DFT results

Crystal & Space group & Case & Theory & Remark & Result \\
\hline
WAlO4 & C2/m & +2% biaxial strain in the (100) plane & r²SCAN-L & - & theoretical E_gap 1.24 eV \\
PuRh2Si2 & I4/mmm & +3% biaxial strain in the (100) plane & TASK & not the ground state & density of states within about 0.2 eV of the Fermi energy 0.571 states/eV per atom; spin polarisation near the Fermi level 37.83 %; maximum site-projected spin moment 5.340 Bohr magnetons \\
Ti2HfMoC4 & C2/m & on the lattice of Ti2VMoC4 & optB88-vdW & - & density of states within about 0.2 eV of the Fermi energy 0.312 states/eV per atom \\
Fe4Ni8In3Ga & Pm-3m & - & AM05 & - & density of states within about 0.4 eV of the Fermi energy 1.078 states/eV per atom; spin polarisation near the Fermi level -56.34 %; maximum site-projected spin moment 2.894 Bohr magnetons \\
LaAsO3 & R3m & on the lattice of LuAsO3 & r²SCAN & - & theoretical minimum vertical band gap 3.772 eV \\
CoIrAl2 & I4/mmm & - & PET-OMat-S (machine-learned potential) & - & ΔHf -0.78 eV atom⁻¹ \\
YHf4Co5 & P4/mmm & - & PET-OMat-S (machine-learned potential) & - & atomic volume 16.3 Å^3/atom \\
LaCo12B6 & R-3m & - & r²SCAN & doubtful & atomic volume 10.0 Å^3/atom \\
Y4Al5Zn & Amm2 & -0.5% uniaxial strain along [100] & PBEsol & - & atomic volume 21.5 Å^3/atom \\
Ba2Au4Sn2SeS5Te2 & P1 & - & PET-OMat-S+D3(BJ) (machine-learned potential) & - & bulk modulus K 29 GPa \\
KrF2 & I4/mmm & at 4 GPa & PBEsol+D3(BJ) & - & atomic volume 15.3 Å^3/atom \\
Zr4W & I4/m & on the lattice of Ta4W & r²SCAN+SOC & - & density of states within about 0.2 eV of the Fermi energy 1.038 states/eV per atom \\
TiVFeCo & F-43m & +1.6% biaxial strain in the (001) plane & MACE-MPA-0 (machine-learned potential) & - & strain energy 3.149 meV/atom; mean in-plane stress σ∥ (positive = tensile) 2.691 GPa \\
Ni2SnCuIn2 & P-6m2 & - & PBEsol & - & density of states within about 0.2 eV of the Fermi energy 0.600 states/eV per atom \\
K2ZnSnSe4 & I-42m & - & HSE06 & - & theoretical E_gap 2.80 eV \\
Zr2Ru3CoSi2Ge & Amm2 & - & r²SCAN & - & density of states within about 0.2 eV of the Fermi energy 0.543 states/eV per atom \\
Ba2NbIrO6 & Fm-3m & - & PBEsol & doubtful & mean high-frequency relative permittivity 7.939; direction-averaged n(0) 2.818 \\
Nb2Co2GeTi & Pmc2_1 & - & r²SCAN & - & atomic volume 14.5 Å^3/atom \\
Be2SnGePAs3 & P1 & at 1.5 GPa & PBEsol & - & electron band mass 0.30 m0 \\
TiCo2PtAl2 & Amm2 & - & LDA & doubtful: it includes the strain energy of another functional's geometry & ΔHf -0.72 eV atom⁻¹ \\
LaYAsSb & R3m & - & OFR2 & - & density of states within about 0.2 eV of the Fermi energy 0.124 states/eV per atom \\
Pb2GeMgTe4 & Cmmm & at 4 GPa & HSE06 & - & theoretical E_gap 0.00 eV \\
In3Ga2AlP6 & Pm & +6.75% shear strain between [010] and [100] & r²SCAN & - & mean nearest-neighbor separation 2.397 angstrom; distance from aluminum to the closest atom in its first coordination shell 2.350 angstrom; maximum first-shell bond length around aluminum 2.441 angstrom \\
Ca2N2Br & C2/c & - & r²SCAN & - & ΔHf -1.32 eV atom⁻¹ \\
NaAg3VTe4 & P-43m & - & PBEsol+SOC & - & net magnetization 0.11 Bohr magnetons per atom \\
Li2MgSnSe4 & I-4 & - & TASK & - & hole conductivity effective mass (directional harmonic mean) 0.775 m0 \\
La4Sn3 & R-3 & on the lattice of La4Zn3 & r²SCAN & - & density of states within about 0.4 eV of the Fermi energy 0.644 states/eV per atom; G_VRH 27.09 GPa; VRH Young's modulus 73.49 GPa; elastic stiffness coefficient c11 141.3 GPa; elastic stiffness coefficient c12 64.26 GPa; elastic stiffness coefficient c13 61.90 GPa \\
Sr3PbH2 & Cmcm & - & PET-OMat-S (machine-learned potential) & - & ΔHf -0.55 eV atom⁻¹ \\
Ga2Sn4BiAs & P1 & - & SG4 & doubtful: it includes the strain energy of another functional's geometry & ΔHf 0.06 eV atom⁻¹ \\
TaV2W2Si10 & I4/mmm & - & r²SCAN & - & density of states within about 0.4 eV of the Fermi energy 0.266 states/eV per atom \\
TlHF2 & P6_3/mmc & - & PBEsol & - & static dielectric constant ε0 14.7 \\
Fe5CoRh2 & P42/mmc & - & HSE06 & - & density of states within about 0.4 eV of the Fermi energy 0.198 states/eV per atom; spin polarisation near the Fermi level -6.05 %; maximum site-projected spin moment 3.371 Bohr magnetons \\